Calculations on the (001) MoO12W3 surface [#2] with r²SCAN+U+rVV10 yield an E_vac − E_VBM of 8.01 eV.
Calculations on the (120) beta-BiFeO3 surface with r²SCAN+U yield an E_vac − E_VBM of 5.67 eV.